Simulation summary

| compound | symmetry | system | method | remark | result |
|---|---|---|---|---|---|
| intermetallic Au₂AgInSn₄ | P2/m, No. 10 | lattice fixed to that of Au₂CuInSn₄ | DFT (r2SCAN) | - | average DOS within approximately ±0.2 eV of the Fermi level 0.399 states/eV per atom |
| Pt₃NiTi₂Si₂ (platinum nickel titanium silicide) | Pm, No. 6 | - | DFT (r2SCAN) | - | calculated E_gap 0.0 eV |
| Ca₂Pd₃Ge (calcium palladium germanide) | R3̄m, No. 166 | - | DFT-LDA | - | average DOS within approximately ±0.2 eV of the Fermi level 0.327 states/eV per atom |
| YScInN3 | P3m1 | +3.6% shear strain between [11-20] and [0001] | DFT (PBE) | without LO-TO splitting | ω_max(Γ) 576 cm-1 |